Calculated properties

Fe2In3GaO9 in #63; r2SCAN+U; V/N 11.7 Å³ per atom
TiCoZnSb2 in #6; r2SCAN+rVV10; crystallographic density D_x 6.91 g/cm³; signed distance to the hull of all other phases (positive above) 64 meV per atom; cohesive energy (E_coh) 3.80 eV/atom; DOS(E_F) 0.09 per eV per atom
TiW3Si2 in #1; r²SCAN; crystallographic density D_x 12.47 g/cm³; signed distance to the hull of all other phases (positive above) 38 meV per atom; cohesive energy (E_coh) 6.65 eV/atom; DOS(E_F) 0.52 per eV per atom
MnRuO3(SO4) in #147; r2SCAN+U+rVV10 (remark: the magnetic order is undecided); maximum on-site magnetic moment 2.71 μB; net magnetization 0.11 T; magnitude of the spin polarization at the Fermi level 100 %; energy by which FM order is favored over the best competing order -117 meV per magnetic atom
BeGe2P2 in #22; r2SCAN+rVV10; E_form -0.24 eV/atom
Cu5FeO4 in #5; HSE; net spin moment 0.00 μB/atom
ScTh2PN2S in #160; HSE; calculated E_gap 1.91 eV
W2FeB2 in Immm; r²SCAN; crystallographic density D_x 14.30 g/cm³; cohesive energy (E_coh) 6.96 eV/atom; DOS(E_F) 0.411 per eV per atom
Th5Fe4OsC5H5 in #84; r²SCAN; net spin moment 0.00 μB/atom
MgAl3GeN5 in #4; r²SCAN; E_form -1.25 eV/atom
HfV2C in P4/nmm; r²SCAN; net spin moment 0.00 μB/atom
K2AgMg4Ga4NOF24 in Pm; r²SCAN; net spin moment 0.00 μB/atom